DFT results

## AlRu2Ge (Fm-3m), (2 1 1)-oriented surface
DFT (r2SCAN) results
vacuum work function: 4.5 eV

## BeCo3Ti3B2 (P-62m), (20-21)-oriented surface, spin polarization neglected
DFT (PBEsol) results
vacuum work function: 4.3 eV

## In5SbTe4 (I4/mmm), (1 1 0)-oriented surface
r²SCAN+rVV10 results
vacuum work function: 4.5 eV

## Sn3Ti5 (P63/mcm), (10-12)-oriented surface
DFT (r2SCAN) results
vacuum work function: 4.3 eV

## Ba2PbSbO6 (C2/m), (10-1) surface
DFT (r2SCAN) results
vacuum work function: 3.6 eV

## MoVHf (Imma), (0 1 0)-oriented surface
DFT (r2SCAN) results
vacuum work function: 3.9 eV

## Tc3H (R-3c), (0001)-oriented surface
DFT (r2SCAN) results
vacuum work function: 4.7 eV

## BePtGe (F-43m), (1 1 0)-oriented surface
DFT (r2SCAN) results
vacuum work function: 4.8 eV

## Rb3O (P63/mcm), (10-10)-oriented surface
r²SCAN+rVV10 results
vacuum work function: 2.0 eV

## Sc3GeB (Pm-3m), (3 1 0)-oriented surface
DFT (r2SCAN) results
vacuum work function: 3.2 eV

## InBiSe2 (P4/mmm), (2 1 0)-oriented surface
r²SCAN+rVV10 results
vacuum work function: 4.3 eV

## DyTaN2 (P63/mmc), (0001) surface
DFT (r2SCAN) results
vacuum work function: 3.5 eV

## Zr2BAs (P63/mmc), (10-10)-oriented surface
DFT (r2SCAN) results
vacuum work function: 4.6 eV

## NaSc3S4 (R-3m), (0001) surface
DFT (PBEsol) results
vacuum work function: 1.6 eV

## Ta2NiBe3 (R-3m), (02-21) surface
DFT (r2SCAN) results
vacuum work function: 4.2 eV

## NiTiSb (P63mc), (11-20)-oriented surface, spin polarization neglected
r²SCAN+rVV10 results
vacuum work function: 4.4 eV

## CoReGd (Imma), (1 0 3)-oriented surface
DFT (r2SCAN) results
vacuum work function: 3.6 eV

## Y2B5 (P21/c), (1 1 -1)-oriented surface
DFT (r2SCAN) results
vacuum work function: 3.1 eV

## Mo3Ti4Hf (R-3m), (11-20)-oriented surface
DFT (r2SCAN) results
vacuum work function: 4.3 eV

## NbTa2B2 (Cmmm), (1 3 1)-oriented surface
DFT (r2SCAN) results
vacuum work function: 3.7 eV

## Zr3C2N (P-3m1), (01-13) surface
DFT (r2SCAN) results
vacuum work function: 3.3 eV

## Mg11Tm3 (Immm), (1 2 3)-oriented surface
DFT (r2SCAN) results
vacuum work function: 3.6 eV

## Ni4BeSi (C2/m), (100) surface, no spin
DFT (r2SCAN) results
vacuum work function: 4.9 eV

## alpha-IrV, (0 2 1)-oriented surface
DFT (r2SCAN) results
vacuum work function: 4.8 eV